1. InGaZnO4 quenched into the amorphous state at 270 K ps⁻¹, O atom (bonded to 1 In and 2 Ga; 3.31 Å from the defect) at an O vacancy holding two H (charge +2; as one H on metal and a hydroxyl; the missing O was bonded to 3 Zn; nearest metals Zn at 1.8 Å, Zn at 2.2 Å, Zn at 2.5 Å, Zn at 3.2 Å and In at 3.7 Å): r2SCAN meta-GGA (remark: such values missed their lab check; a learned potential made the glass) C_Q (e²qQ/h) of ¹⁷O 4.30 MHz, quadrupolar asymmetry parameter ηQ 0.70
2. amorphous oxide with a metal composition of In:Ga:Zn = 1:4:1, O vacancy (charge +1; the missing O was bonded to 1 In, 1 Ga and 1 Zn; nearest metals Ga at 1.7 Å, In at 2.0 Å, Zn at 2.5 Å, Ga at 3.2 Å and Ga at 3.5 Å): HSE06 on r²SCAN geometries (remark: not checked against measurements; a learned potential made the glass; this form is never the stable one in HSE06) rms width of the whole ESR spectrum from In, Ga and H hyperfine coupling 210.4 mT, rms width of the whole ESR spectrum from In, Ga and H hyperfine coupling with the dominant nucleus omitted 30.6 mT, fractional spin participation ratio in a supercell of approximately 170 atoms 0.044
3. aminated monoclinic HfO2(001), with 3.8 bridging NH2 and 3.8 bridging OH per nm², after replacing 2.8 NH2 per nm² by Cl, lateral cell area of 1.05 nm²: r²SCAN+rVV10 (remark: a rebuilt layer, which a real surface needn't reach; from a provisional projection; the starting surface has a lower form) initial-state average ICOHP of the back bonds to O left unbroken, for surface Hf that gains 1 added Cl neighbours -5.20 eV, mean ICOHP per intact Hf–O back bond in the modified surface, surface Hf carrying 1 added Cl -4.99 eV
4. Si–Si bond cleavage in the SiGe cluster model SiH(GeH3)2-SiH3 by HF2⁻ in aqueous solution, 3 extra explicit H2O, [etchant] = 1 M, direct, adduct-free alternative to the lowest pathway found: PBE0-D3(BJ)/SMD//B3LYP-D4 (remark: this method missed its lab check) activation free energy at 25 °C (largest rise from the reactants or any earlier minimum) 129.6 kJ mol⁻¹
5. the reaction Mo((CH3)3CN)2(N(CH3)2)2* → Mo((CH3)3CN)2(N(CH3)2)* + N(CH3)2* on Mo(110) precovered with 4.6 NH per nm², 1.75 nm² cell: rev-vdW-DF2 molybdenum-nitrogen distance in the activated complex (bond being broken) 2.64 Å, ν_imag of the transition state (magnitude, slab frozen) 202 cm⁻¹, q_ads(TS), net Bader charge -1.75 e, zero-point energy correction to the forward activation energy -0.03 eV
6. ZrB2 (P6/mmm, hexagonal), Ni_i diffusion: r2SCAN meta-GGA Ni magnetic moment in the lowest-energy configuration 0.0 μ_B, relaxation volume in the lowest-energy state 20.4 Å3, d_min(Ni-B) in the lowest-energy configuration 1.95 Å
7. CO2(ads) on O-precovered Ru(0001) with an O areal density of 5.9 × 10^14 cm⁻², simulation cell of 1.02 nm² in the surface plane: r²SCAN+rVV10//rev-vdW-DF2 (remark: the same calculation in rev-vdW-DF2 missed its lab check on clean surfaces; it binds differently on the clean surface) shift in adsorption energy vs. the clean surface (positive if weaker) 0.25 eV
8. clean TiN(100), MoCl5 adsorbed on a full inhibitor layer of pyridine (bound by pyridine → C5H4N* + ½ H2; 4.5 per nm²), less one molecule per cell,, lateral cell area: 1.78 nm²: r²SCAN+rVV10 (remark: not checked against measurements) molecular adsorption energy, E(surface + molecule) − E(surface) − E(molecule) -3.55 eV
9. β-Si3N4(0001) with 6.0 NH2 and 6.0 NH per nm², surface N atom (bonded to 2 H and Si, and to F of the adsorbate; donating an H bond to F; level with the adsorbate-free surface's top heavy atom) beside reacted ClF3 (split into ClF2 (with no bond to the surface) and F (on N)), coverage 0.67 per nm²: r²SCAN ΔSCF on r²SCAN+rVV10 geometries (remark: its lab check passed, but had no case like this; other products may be lower) N 1s BE shift from the substrate line (initial-state part only) 5.24 eV
10. an isolated pair of neutral C and Sn atoms, lowest electronic state found, spin-unrestricted: scalar-relativistic r²SCAN expectation value of S² at a separation of 1 Å 0.00, expectation value of S² at a separation of 1.1 Å 0.00, expectation value of S² at a separation of 1.2 Å 0.00, expectation value of S² at a separation of 1.3 Å 0.00, expectation value of S² at a separation of 1.4 Å 0.00, expectation value of S² at a separation of 1.5 Å 0.00
11. amorphous-phase Ga2O3, O atom (bonded to 4 Ga; to 3 Ga without the defect; 3.77 Å from the defect) at an O vacancy holding one H (charge -1; as H on metal; the missing O was bonded to 4 Ga; nearest metals Ga at 1.2 Å, Ga at 1.5 Å, Ga at 3.2 Å, Ga at 3.4 Å and Ga at 3.4 Å): HSE06 on r²SCAN geometries (remark: such values missed their lab check; a learned potential made the glass; metals trap two of the electrons, and in HSE06 such forms are almost never as stable as charge +1) C_Q (e²qQ/h) of ¹⁷O 2.87 MHz
12. rearranged form of hydroxylated hexagonal La2O3(0001), with OH, after replacing 2.5 OH per nm² by Cl, removal of one surface atom as LaCl3(g), 1.20 nm² cell: rev-vdW-DF2//r²SCAN+rVV10 (remark: not checked against measurements; an upper bound) energy of removal at the most favourable site found, using surface ligands where any are needed 6.93 eV
13. a-SiO2 slab with 4.1 surface OH per nm², reaction [C4H10O2Si]H* + Ru(EtCp)2 → [C4H10O2Si]Ru(EtCp)* + EtCpH (Ru(EtCp)2 = bis(ethylcyclopentadienyl)ruthenium) at a full inhibitor layer of butyltrihydroxysilane (bound by Si(nBu)(OH)3 + H* → SiC4H11O2* + H2O; 2.8 per nm²), lateral cell area 1.45 nm², under 10 Pa of gas: transition-state theory on optB88-vdW//r²SCAN+rVV10 (remark: not checked against measurements; one patch of a glass that a learned potential made; the slab has a lower form; with estimated vibrations) activation energy for reaction out of the adsorbed state from the Arrhenius equation at 250 °C 1.86 eV, log10(k/s⁻¹) from the adsorbed state at 250 °C -6.9, log10 of the backward rate constant (s⁻¹) at 250 °C 4.8, −kB d ln k_des/d(1/T) of the gaseous product at 250 °C 1.62 eV, log10 of the rate coefficient for desorption of the gaseous product in s⁻¹ at 250 °C 2.2, lg of the reactive collision probability at the surface at 250 °C -17.1
14. gas-phase electron-impact dissociative ionization Al(OSiH3) + e⁻ → SiH3O⁺ (rearranged) + Al + 2e⁻: PBE0-D3(BJ)//ωB97X-D3(BJ) (remark: not checked against measurements) thermochemical onset at 0 K 11.97 eV
15. gaseous VCl3I, name: trichloroiodovanadium: ωB97X-D3(BJ) V(center)–Cl(ligand) distance 2.119 Å, internuclear separation R(V–I) 2.458 Å, smallest Cl–V–Cl valence angle 107 degrees, maximum Cl–V–Cl valence angle 113 degrees, smallest chlorine–vanadium–iodine angle 107 degrees, maximum Cl-V-I angle 109 degrees
16. gaseous YF⁻, doublet, anion of: yttrium monofluoride: ωB97X-D3(BJ) (remark: more diffuse functions might bind the anion more) zero-point energy 0.030 eV, harmonic vibrational wavenumber 486 cm⁻¹